ordered CdSe0.25Te0.75 (Pmm2); HSE; computed bandgap energy 1.35 eV
AgLiTe (Pnma), in the NaLiTe lattice; HSE; computed bandgap energy 1.58 eV
K2CdSnO4 (I-4); DD-r2SCANH; computed bandgap energy 4.62 eV
ZrVGe (P4/nmm); r²SCAN; computed bandgap energy 0.00 eV
BaIrNiAg (R3m); r²SCAN; computed bandgap energy 0.00 eV
Pb3ZnSe2Te2 (Amm2); HISS; computed bandgap energy 1.02 eV
GdZn2Al2 (I4/mmm); HSE; computed bandgap energy 0.00 eV
ZnGeO3 (Amm2), +1.6% uniaxial strain along [010]; HSE; computed bandgap energy 3.36 eV
Au2Al (P63/mmc); r²SCAN (remark: doubtful: it relaxed to a cell whose proportions differ from the given one's by over 8%); computed bandgap energy 0.00 eV; vs measured: Au2Al (phase not stated): band gap 0 eV (metallic, no gap)
Mn2N (P63/mmc), 4 GPa; GGA-PBEsol; computed bandgap energy 0.00 eV
Cs2MoOF5 (I4mm), biaxial ε_∥ = -2.4%, (001) plane; PBEsol0; computed bandgap energy 3.95 eV
ordered Ba0.5Sr0.5PtGe3 (Amm2), uniaxial strain ε = -1.5% along [001]; SOGGA; computed bandgap energy 0.00 eV
SrMgCu2 (R3m), in the SrMgZn2 lattice; HSE; computed bandgap energy 0.00 eV
ordered BeCd0.5Zn1.5Te3 (P3m1), under +4.5% shear between [1-100] and [11-20]; HSE; computed bandgap energy 2.05 eV
L10 NiFe (P4/mmm), under +2.4% shear between [001] and [100]; MS1; computed bandgap energy 0.00 eV
Mg4ZnCdS6 (C2/m); WC; computed bandgap energy 1.63 eV
LuAu4 (I4/mmm), on the lattice of LaAu4; WC; computed bandgap energy 0.00 eV
ordered Sn0.25Ge0.75Se0.75Te0.25 (Pm); DFT-LDA; computed bandgap energy 0.50 eV
wurtzite BP, uniaxial strain ε = +1% along [11-20]; GW (G₀W₀@HSE06); computed bandgap energy 1.91 eV; vs measured: unstrained BP (F-43m): band gap 2.02 eV
LiCa2AgBr6 (R3); HSE; computed bandgap energy 4.63 eV
NiSe2 (P-3m1); HSE06+D3(BJ); computed bandgap energy 0.00 eV
ordered Hf0.5Ti1.5SiC3 (P3m1), ε_biax = +1.5% in the (0001) plane, all other strains zero; r²SCAN; computed bandgap energy 1.12 eV
AgSnGaF6 (P312), at 20 GPa; DD-r2SCANH; computed bandgap energy 3.77 eV
KRb2InCl6 (R-3); HSE; computed bandgap energy 5.19 eV
SiO2 (Cc), ε_biax = +1.6% in the (010) plane, all other strains zero; HSE; computed bandgap energy 7.44 eV; vs measured: unstrained SiO2 (amorphous): band gap 8.9 eV (approximate)
Rh3Sb (I4/mmm); HSE; computed bandgap energy 0.00 eV
Cu4Si (Im-3m); r2SCAN+SOC; computed bandgap energy 0.00 eV
Sn3S4Te2 (P3m1); HSE; computed bandgap energy 0.00 eV
Li2NaTaS4 (P-42m), +4.5% biaxial strain in the (001) plane; GW (G₀W₀@HSE06); computed bandgap energy 6.05 eV
SrBiSbSnO6 (R3); DFT-LDA; computed bandgap energy 2.29 eV
As2O3 (P31c), 10 GPa; HISS; computed bandgap energy 4.03 eV; vs measured: As2O3 (monoclinic, P21/c) at ambient pressure: band gap 4.0 eV
L12 FePd3 (Pm-3m), +3% biaxial strain in the (110) plane; HSE; computed bandgap energy 0.00 eV; vs measured: unstrained FePd3 (Pm-3m): band gap 0 eV (a metal, no gap)